{"formula": "Ni3Si (nickel silicide)", "sg": "I4/mmm", "xc": "AM05", "density of states within about 0.2 eV of the Fermi level [states/eV per atom]": 0.610, "mean Fermi velocity [10⁵ m/s]": 3.772, "energy relative to the Pm-3m structure [meV/atom]": 48.12}
{"formula": "YPd6Si", "sg": "P4/mmm", "xc": "r²SCAN+rVV10", "density of states within about 0.2 eV of the Fermi level [states/eV per atom]": 0.367}